intermetallic RuCo2Al3 [P4/mmm] by r²SCAN -> unit cell dimension a 2.889 Å, c 8.627 Å
intermetallic CsMg4Bi3 [P4/mmm], indium at the magnesium position, 1 out of 16 by r²SCAN -> unit cell dimension a 4.858 Å, c 11.62 Å, ΔV_atom/V_atom 0.955 %